First-principles data

Q: What does HSE06-D3(BJ)//r2SCAN+rVV10 give for the etch step (*O)SiF3 + H(g) → *OH + SiF3(g) (H• breaking the last Si-O back bond, from the O side; once the site has reacted with 2 HF) on α-cristobalite SiO2(101) surface with a coverage of 4.9 F/nm² (A_cell = 1.63 nm²) (remark: not checked against measurements; a better way to the gas may need less)?
A: The desorption energy of the gaseous product is 0.52 eV.